Calculations on BiK2O2Cl [P2/c, monoclinic] with HSE06+D3 yield an atomic volume of 22.9 Å^3/atom.

Calculations on BeLiN [P21/c, monoclinic] with G0W0@r2SCAN yield a min. Eg^dir (G0W0, r2SCAN start) of 4.96 eV and a minimum direct gap minus fundamental gap from G0W0 on top of r2SCAN of 0.27 eV.

Calculations on Mn3CaB8O16 [P1, triclinic] with r2SCAN+U yield an atomic volume of 8.6 Å^3/atom.

Calculations on ordered K0.5Na2.5Bi [I41/amd, tetragonal] with r2SCAN+rVV10 yield a volumetric mass density of 4.17 g cm⁻³, an E_hull (compound itself excluded from the hull) of 7 meV per atom and an E_coh per atom of 1.97 eV atom⁻¹.

With r2SCAN, we obtain for CuMgGd [P-62m, hexagonal] a volumetric mass density of 6.25 g cm⁻³, an E_coh per atom of 3.38 eV atom⁻¹ and a DOS at EF of 0.75 per eV per atom.

Calculations on NiNbO4 [I41md] with r2SCAN yield a volumetric mass density of 5.63 g cm⁻³ and an E_coh per atom of 5.81 eV atom⁻¹.

Calculations on Re3B [C2/m, monoclinic] with r2SCAN yield a volumetric mass density of 19.16 g cm⁻³, an E_hull (compound itself excluded from the hull) of -27 meV per atom, an E_coh per atom of 7.43 eV atom⁻¹ and a DOS at EF of 0.50 per eV per atom. When Re3B (Cmcm) is measured, the density is 19.4 g/cm³.

With r2SCAN, we obtain for AlRuTi2 [Fm-3m, cubic] a volumetric mass density of 6.14 g cm⁻³, an E_hull (compound itself excluded from the hull) of 155 meV per atom, an E_coh per atom of 5.29 eV atom⁻¹ and a DOS at EF of 0.93 per eV per atom.

With HSE06+D3, we obtain for TcNbPbKO6 [F-43m, cubic] an enthalpy of formation of -2.01 eV atom⁻¹.

Calculations on LiThNSe [R-3m] with r2SCANh yield a net spin moment of 0.00 Bohr magnetons per atom.

With r2SCAN, we obtain for VCrBe4 [F-43m] a modulus of elasticity in shear of 159 GPa and an elastic modulus (E) of 339 GPa.

Calculations on CoB2O3F2 [Cmc21, orthorhombic] with r2SCAN+rVV10 yield a largest local moment of 2.54 Bohr magnetons, a Js of 0.00 T and a lowest energy among non-FM spin configurations, referenced to FM of -1 meV per magnetic atom.

Calculations on beta-TcCl3 with r2SCAN+rVV10 yield an enthalpy of formation of -0.96 eV atom⁻¹.

Calculations on tetradymite (Bi2Te2S) [R-3m] with rev-vdW-DF2 yield an enthalpy of formation of -0.30 eV atom⁻¹.

With HSE06, we obtain for Cs2TlNbTe4 [I-42m] a calculated smallest direct gap of 2.16 eV and a calculated E_gap with SO coupling of 1.90 eV.

With r2SCAN, we obtain for AlMnLi2H6 [P-3m1, trigonal] an enthalpy of formation of -0.25 eV atom⁻¹.